Calculated properties

Crystal  System  Theory  Remark  Energy of the conduction-band valley at fractional position 0.33 along the Γ→Z line relative to the conduction-band minimum, undoped host [eV]  Δ energy of the conduction valley 0.33 of the way from Γ to Z above the CBM, doped vs. undoped [eV]
Si3Ge (P-4m2) doped with aluminum to 1.9×10²⁰ cm⁻³ (0.521% of the silicon sites)  ordered alloy host, neutral periodic dopants, site surrounded by 2 Si and 2 Ge, undoped r2SCAN lattice kept, Wyckoff site symmetry mm2, no SOC  LAK on r²SCAN geometries  not checked against measurements; another form is close in energy, and other methods may prefer it  0.156  0.002